Computed values

r²SCAN run on baddeleyite-type hafnium oxide, Lu-on-Hf substitution neighboring a S-on-O substitution (LuHf–SO), charge -1, on the O site with 3 Hf at 2.04 to 2.14 Å, atom: Lu with 6 O at 2.14 to 2.33 Å and 1 S at 2.63 Å, part of the defect finished: QTAIM atomic charge of Lu in the ground state = 2.17 e